| formula | space group | system | method | remark | result |
|---|---|---|---|---|---|
| tetragonal Ca2BiAs | P4/mmm | - | OFR2 | - | electronic DOS in a window of about ±0.4 eV centered on the Fermi energy 0.411 states/eV per atom |
| ZrIn2Al | I4/mmm | Zn substituting for Al, 1 in 9 | HSE06 hybrid DFT | - | electronic DOS in a window of about ±0.4 eV centered on the Fermi energy 0.301 states/eV per atom |
| hexagonal LaAg3Zn2 | P6/mmm | - | DFT-LDA | - | electronic DOS in a window of about ±0.4 eV centered on the Fermi energy 0.545 states/eV per atom |
| monoclinic Sc2Hf3NbN6 | C2/m | - | MS-B86bl | - | electronic DOS in a window of about ±0.4 eV centered on the Fermi energy 0.248 states/eV per atom |
| tetragonal Yb5Sn3 | I4/mcm | neutral interstitial C atom, 32-atom cell | HSE06 hybrid DFT | - | electronic DOS in a window of about ±0.4 eV centered on the Fermi energy 0.625 states/eV per atom |
| tetragonal LaRu2Ga2B | P4/mmm | Sn on the Ga site, 1 in 8 | r2SCAN meta-GGA | - | electronic DOS in a window of about ±0.4 eV centered on the Fermi energy 0.316 states/eV per atom |
| orthorhombic V3Ir5 | Amm2 | - | MS1 | - | electronic DOS in a window of about ±0.4 eV centered on the Fermi energy 0.771 states/eV per atom |
| tetragonal Mn6CoPt | P4/mmm | neutral Pt-on-Co antisite defect, 32-atom cell | BEEF-vdW | doubtful: the cells may be in different spin or electronic states, so their differences needn't come from the stated change | electronic DOS in a window of about ±0.4 eV centered on the Fermi energy 0.795 states/eV per atom; spin polarization ratio near the Fermi energy -11.94 %; cell spin magnetic moment 9.237 μB; highest spin moment of any atom 2.657 μB |
| L21 Co2MnGa | - | Pd on the Mn site, 1 in 8 | MS-PBEl | - | electronic DOS in a window of about ±0.4 eV centered on the Fermi energy 0.704 states/eV per atom; spin polarization ratio near the Fermi energy 27.94 %; highest spin moment of any atom 2.856 μB |
| Ta4CuTe4Se4 | F-43m | neutral Se-on-Te antisite, 52-atom cell | r2SCAN+D3(BJ) | - | electronic DOS in a window of about ±0.4 eV centered on the Fermi energy 0.669 states/eV per atom |
| monoclinic Au5Ag5Sn2 | C2/m | - | AM05 | - | electronic DOS in a window of about ±0.4 eV centered on the Fermi energy 0.281 states/eV per atom |
| orthorhombic TaRuCoPt | Pmmm | - | WC | - | electronic DOS in a window of about ±0.4 eV centered on the Fermi energy 0.766 states/eV per atom |
| orthorhombic Pt3ZnPb2 | Cmcm | - | HSE12+SOC | - | electronic DOS in a window of about ±0.4 eV centered on the Fermi energy 0.284 states/eV per atom |
| tetragonal NiGe | P4/nmm | Pt on the Ni site, 1 in 16 | HSE06 hybrid DFT | - | electronic DOS in a window of about ±0.4 eV centered on the Fermi energy 0.241 states/eV per atom |
| tetragonal ZrMo2Ga4 | I4/mmm | - | WC | - | electronic DOS in a window of about ±0.4 eV centered on the Fermi energy 0.532 states/eV per atom |
| tetragonal TiCo2Pt | P4/mmm | - | r2SCAN+SOC | doubtful: a missing or small moment may come from starting with too little spin, or none | electronic DOS in a window of about ±0.4 eV centered on the Fermi energy 0.806 states/eV per atom |
| trigonal TaSn3S8 | P-3m1 | neutral Ta-on-Sn antisite defect (site 1 of 2), 36-atom cell | rVV10 | - | electronic DOS in a window of about ±0.4 eV centered on the Fermi energy 0.245 states/eV per atom |
| Ca4MgGa3 | P4/mmm | neutral Ga vacancy (site 2 of 3), 32-atom cell | r2SCAN meta-GGA | - | electronic DOS in a window of about ±0.4 eV centered on the Fermi energy 0.475 states/eV per atom |
| FrCrN2 | Fd-3m | Ta substituting for Cr, 1 in 8 | r2SCAN meta-GGA | - | electronic DOS in a window of about ±0.4 eV centered on the Fermi energy 0.405 states/eV per atom |
| Cu4Zn8Sn | C2/m | Al substituting for Zn (14-fold site), 1 in 16 | r2SCAN meta-GGA | - | electronic DOS in a window of about ±0.4 eV centered on the Fermi energy 0.290 states/eV per atom |
| BaLaTi2O5 | P4/mmm | Ca substituting for Ba, 1 in 4 | r2SCAN+D3(BJ)+SOC | - | electronic DOS in a window of about ±0.4 eV centered on the Fermi energy 0.343 states/eV per atom |
| hexagonal MgNiGa | P-62m | - | r2SCAN-L | - | electronic DOS in a window of about ±0.4 eV centered on the Fermi energy 0.495 states/eV per atom |
| NbW4AlN6 | P3m1 | - | HISS | - | electronic DOS in a window of about ±0.4 eV centered on the Fermi energy 0.502 states/eV per atom |
| cubic MgYIr4 | F-43m | neutral Ir-on-Mg antisite defect, 24-atom cell | r2SCAN+SOC | - | electronic DOS in a window of about ±0.4 eV centered on the Fermi energy 0.879 states/eV per atom |
| tetragonal MgZr3Ti2 | P4/mmm | In on the Mg site, 1 in 4 | optB88-vdW | - | electronic DOS in a window of about ±0.4 eV centered on the Fermi energy 1.170 states/eV per atom |
| trigonal MgScCu2Ga2 | P-3m1 | neutral vacant Mg site, 36-atom cell | DFT (PBEsol) | - | electronic DOS in a window of about ±0.4 eV centered on the Fermi energy 0.473 states/eV per atom |
| cubic UCu5 | F-43m | neutral Cu-on-U antisite defect, 24-atom cell | r2SCAN meta-GGA | - | electronic DOS in a window of about ±0.4 eV centered on the Fermi energy 0.611 states/eV per atom; spin polarization ratio near the Fermi energy 34.25 %; highest spin moment of any atom 2.143 μB |
| 1T-PdS2 | P-3m1 | - | rev-vdW-DF2 | - | electronic DOS in a window of about ±0.4 eV centered on the Fermi energy 0.325 states/eV per atom |
| LaZnSi | P63/mmc | neutral Zn interstitial, 24-atom cell | HSE06 hybrid DFT | - | electronic DOS in a window of about ±0.4 eV centered on the Fermi energy 0.344 states/eV per atom |
| tetragonal La2Ir4AsP3 | P-4m2 | - | r2SCAN meta-GGA | - | electronic DOS in a window of about ±0.4 eV centered on the Fermi energy 0.433 states/eV per atom |
| rhombohedral LaYPS | R3m | neutral vacant S site, 52-atom cell | HSE06 hybrid DFT | - | electronic DOS in a window of about ±0.4 eV centered on the Fermi energy 0.291 states/eV per atom |
| tetragonal Fe7Co5Ni2 | P4/mmm | - | OFR2 | - | electronic DOS in a window of about ±0.4 eV centered on the Fermi energy 0.877 states/eV per atom; spin polarization ratio near the Fermi energy -66.51 %; highest spin moment of any atom 2.894 μB |